DFT results

| Compound | Space group | Functional | Result |
|---|---|---|---|
| GaPdY<sub>2</sub> | #38 | r²SCAN | mean atoms-in-molecules (AIM) basin volume for Y 17.1 Å³; mean atoms-in-molecules (AIM) basin volume for Pd 30.0 Å³; mean atoms-in-molecules (AIM) basin volume for Ga 28.0 Å³ |
| BiTlP<sub>2</sub>S<sub>6</sub> | #4 | r²SCAN | G 9.6 GPa; E-modulus 24.5 GPa; Poisson's ratio ν 0.27; mass per unit volume 4.44 g/cm3; modulus of hydrostatic compression 17.3 GPa; universal anisotropy index A^U 0.92 |
| BiCaO<sub>3</sub> | #15 | r²SCAN | C<sub>46</sub> 2.0 GPa |
| CuTi<sub>8</sub>C<sub>4</sub> | #12 | r²SCAN | R(450 nm) 41 %; R(550 nm) 41 %; R(633 nm) 47 %; R(650 nm) 48 % |
| CaLiCs<sub>2</sub>Cl<sub>5</sub> | #36 | r2SCAN+rVV10 | m<sub>e</sub>* 0.99 mₑ |
| GaCoMg<sub>2</sub>Ba | #123 | r²SCAN | Ba 5d partial density of states at the Fermi level per eV per Ba atom 0.73; Co 3d partial density of states at the Fermi level per eV per Co atom 0.30; Ga 4s partial density of states at the Fermi level per eV per Ga atom 0.008; Ga 4p partial density of states at the Fermi level per eV per Ga atom 0.21 |
| ScPdLa<sub>2</sub>O<sub>6</sub> | #12 | r²SCAN | theoretical smallest valence-to-conduction band separation at the same k-point 1.23 eV |
| La(BH4)3 | Fm-3c | r²SCAN | volume 12 Å³ per atom |
| ordered Mg<sub>0.5</sub>Cd<sub>0.5</sub>O | #8 | r²SCAN | mean atoms-in-molecules (AIM) charge on Mg 1.73 e; mean atoms-in-molecules (AIM) charge on Cd 1.17 e; mean atoms-in-molecules (AIM) charge on O -1.45 e |
| ScSr<sub>2</sub>SbO<sub>6</sub> | #87 | r²SCAN | Sc 3d orbital occupancy per atom 1.3; centre of gravity of the occupied Sc 3d states with respect to the top of the valence band -2.54 eV; Sb 5s orbital occupancy per atom 0.6; centre of gravity of the occupied Sb 5s states with respect to the top of the valence band -7.43 eV; Sb 5p orbital occupancy per atom 1.0; centre of gravity of the occupied Sb 5p states with respect to the top of the valence band -4.26 eV |
| Rh<sub>2</sub>NiK<sub>2</sub>O<sub>6</sub> | #12 | r2SCAN+U | m<sub>e</sub>* 8.60 mₑ |
| Sr6Ag2Ga | Fmmm | r²SCAN | lightness (L*) 86; a* coordinate in CIELAB color space -6; b* value 24; CIELAB chroma C* 24 |
| Na<sub>2</sub>RbSbS<sub>4</sub> | #121 | r2SCAN+rVV10 | mean atoms-in-molecules (AIM) charge on Rb 0.82 e; mean atoms-in-molecules (AIM) charge on Na 0.86 e; mean atoms-in-molecules (AIM) charge on Sb 1.69 e; mean atoms-in-molecules (AIM) charge on S -1.06 e |
| FeHf<sub>2</sub>B<sub>2</sub> | #65 | r²SCAN | E<sub>form</sub> -0.6 eV per atom |
| BaLaRhO4 | I4mm | HSE | theoretical smallest valence-to-conduction band separation at the same k-point 2.51 eV; theoretical band-gap energy (incl. SOC) 1.56 eV; theoretical minimum direct band gap with spin-orbit coupling 2.47 eV |
| CsTl2BiI6 | R3 | r2SCAN+rVV10 | E<sub>form</sub> -0.8 eV per atom |
| In<sub>2</sub>Mg<sub>2</sub>CaSr | #164 | r²SCAN | minimum Mg–In interatomic distance 2.93 Å; minimum Ca–Mg interatomic distance 3.34 Å; minimum Sr–In interatomic distance 3.66 Å |
| NaHgIn | P-6m2 | r²SCAN | Hg 5d partial density of states at the Fermi level per eV per Hg atom 0.015; In 5s partial density of states at the Fermi level per eV per In atom 0.066; In 5p partial density of states at the Fermi level per eV per In atom 0.62 |
| BiPd2Te2 | P63/mmc | r2SCAN+rVV10 | R(450 nm) 62 %; R(550 nm) 61 %; R(633 nm) 63 %; R(650 nm) 64 % |
| Ga<sub>4</sub>Ag<sub>5</sub>Mg<sub>2</sub> | #71 | r²SCAN | imaginary dielectric function ε<sub>2</sub> (interband only) at 0.5 eV 82; imaginary dielectric function ε<sub>2</sub> (interband only) at 0.75 eV 61; imaginary dielectric function ε<sub>2</sub> (interband only) at 1 eV 49; imaginary dielectric function ε<sub>2</sub> (interband only) at 1.25 eV 38; imaginary dielectric function ε<sub>2</sub> (interband only) at 1.5 eV 24; imaginary dielectric function ε<sub>2</sub> (interband only) at 2 eV 23 |
| SnCrKTe<sub>3</sub> | #11 | r2SCAN+rVV10 | Sn 5p orbital occupancy per atom 2.1; Te 5s orbital occupancy per atom 1.8; centre of gravity of the occupied Te 5s states with respect to the top of the valence band -11.18 eV; Te 5p orbital occupancy per atom 4.6; centre of gravity of the occupied Te 5p states with respect to the top of the valence band -2.62 eV |
| BaZn2V2O8 | R-3 | HSE | theoretical smallest valence-to-conduction band separation at the same k-point 4.75 eV; theoretical band-gap energy (incl. SOC) 4.69 eV |
| NpCe<sub>2</sub>Na<sub>3</sub>Se<sub>6</sub> | #12 | r2SCAN+rVV10 | E<sub>form</sub> -1.9 eV per atom |
| CaP<sub>4</sub>O<sub>11</sub> | #14 | r²SCAN | n-type DOS effective mass 0.59 mₑ; conduction-band effective DOS at 300 K 1.1e+19 cm⁻³; gap to the next-higher conduction band 0.68 eV; m<sub>dh</sub>* 24 mₑ; effective density of states for holes at T = 300 K 3e+21 cm⁻³; energy separation ΔE to the next valence band 0.00 eV |